First-principles data

Ag2CdSiSe4 (#121) by HISS => theoretical band-gap energy 1.8 eV
CsRb2MgBr5 (#71), (100) plane strained biaxially by +1.5%, remaining dimensions unchanged by HSE06 => theoretical band-gap energy 4.9 eV
Ti2B (R-3m) by HSE06 => theoretical band-gap energy 0.0 eV
L21 TiFe2Sn, sheared by +1.8% between the [001] and [110] axes by r2SCAN+SOC => theoretical band-gap energy 0.3 eV
GaAlBSb3 (#44) by GW (G0W0@HSE06) => theoretical band-gap energy 0.7 eV
Rb2KNa3F6 (C2) by HSE06 => theoretical band-gap energy 7.4 eV
Ga4C3 (R-3m), -0.8% biaxial strain in the (0001) plane by PBEsol => theoretical band-gap energy 0.1 eV
WZrTa2Ge2 (#107) by HSE06 => theoretical band-gap energy 0.0 eV